Simulation summary

compound; symmetry; functional; N(E) within ~0.2 eV of EF [states/eV per atom]
Al1 As1 Ga1 N1; P3m1, trigonal; TASK; 0.050